Simulation summary

At the vdW-DF-C09 level, a sheet of Ga3Se2S (Cm) (2 layers) (remark: doubtful) shows an electron affinity (EA) of 4.02 eV.

According to optB88-vdW, zirconium tungsten carbide (ZrWC2) (P-6m2) has a near-Fermi-level density of states (DOS, window half-width ≈ 0.2 eV) of 0.630 states/eV per atom and an average Fermi velocity of 3.110 10⁵ m/s.

At the PBE level, a sheet of ordered InTe0.75S0.25 shows a nearest-neighbor distance averaged over all atoms of 2.719 Å, a vertical height h between the lowest and highest atoms of 3.842 Å, a unit-cell parameter a of 6.041 Å, a b-axis lattice constant of 8.510 Å, a mean separation ⟨d⟩ between sulfur and its 3 closest neighbors of 2.585 Å and a mean separation ⟨d⟩ between tellurium and its 3 closest neighbors of 2.889 Å.

At the r²SCAN level, Zn_Si (next to 6 Ni and 3 Pd) in palladium nickel silicide (PdNiSi) (P31m) (on 1 of 9 sublattice sites) shows a unit-cell parameter a of 6.050 Å, a c-axis lattice parameter of 3.568 Å, an avg. dopant–NN distance (9 neighbors) of 2.438 Å and a per-atom volume change ΔV/V_0 of 0.853 %.